We ran r²SCAN on an antimony atom occupying a germanium lattice site (site 2 of 5) in ordered Si0.5Ge2.5N4 (No. 6) (20% Sb) and found that its net spin magnetisation per cell is 1 Bohr magnetons and its largest local magnetic moment (spin contribution) is 0.328 Bohr magnetons.
When a neutral germanium-site vacancy (5-fold site) in a sheet of ordered GeS0.5Se0.5 (36-atom cell, from the pure elements) is calculated with r²SCAN (remark: doubtful: it includes the strain energy of another functional's geometry), the defect formation enthalpy ΔH_f is 0.63 eV.
When a (001)-oriented ZrTa2C3 surface (No. 71) (19.3 Å film) is calculated with GGA-PBE, the γ_surf is 3.66 J/m2.
When a neutral zirconium-site vacancy in BaZrO3 (No. 65) (under +0.8% of biaxial strain in the (110) plane, 30-atom cell, from the pure elements) is calculated with MACE-MPA-0 (machine-learned potential), the defect formation enthalpy ΔH_f is 15.81 eV.
When an antimony atom occupying a copper lattice site in CuCr2Se4 (No. 141) (1 in 4) is calculated with GGA-PBEsol (remark: doubtful: the average over energy may be far from the value at the Fermi level itself, and can even change the other way), the DOS near E_F (about ±0.4 eV) is 0.290 states/eV per atom.
When SnO2 (P42/mnm) is measured, the band gap is 3.6 eV (bulk). We ran HSE06@PBE on SnO2 (No. 186) and found that its calculated minimum direct band gap is 3.380 eV.
Measurements on Bi2O2Se (I4/mmm) find an ionisation energy of 5.1 eV (n-type, valence band level). When a (101)-oriented Bi2O2Se surface (No. 139) (3.7 Å film) is calculated with GGA-PBE, the E_vac − E_VBM is 5.08 eV.
When Ni3Sn (P63/mmc) is measured, the formation enthalpy is -93.8 kJ/mol (LT, 298 K). We ran GGA-PBE on D019 Ni3Sn and found that its ΔH_f is -0.19 eV per atom.